{"formula": "(10-10) π-Mg3FeAl9Si5 surface", "case": "top layer Mg, then Al", "xc": "DFT (r2SCAN)", "out-of-plane displacement of outer magnesium atoms (positive away from the slab centre) [Å]": -0.12}
{"formula": "(311) R-niobium pentoxide surface", "case": "top layer a half-occupied layer of O, then a half-occupied layer of Nb, a half-occupied layer of O and O", "xc": "DFT (r2SCAN)", "out-of-plane displacement of outer oxygen atoms (positive away from the slab centre) [Å]": 0.19}
{"formula": "(001) Sc6GeS4 surface", "sg": "Cmcm, no. 63", "case": "top layer a half-occupied layer of Sc, then S and Sc", "xc": "DFT (r2SCAN)", "out-of-plane displacement of outer scandium atoms (positive away from the slab centre) [Å]": -0.35}
{"formula": "barium squarate (BaC4O4)", "sg": "I4/mcm, no. 140", "case": "(100) face, top layer 2 O, then 2 C", "xc": "DFT (r2SCAN)", "out-of-plane displacement of outer oxygen atoms (positive away from the slab centre) [Å]": -0.13}